First-principles data

Task: estimate the Stillinger-Weber (force field) result for Cd4SeTe3 in P3m1.
Answer: elastic constant C44 20.10 GPa, Poisson's ratio (Hill average) 0.290, longitudinal speed of sound in a polycrystal 3.567 km/s, transverse speed of sound in a polycrystal 1.938 km/s and elastic Debye temperature 202.1 K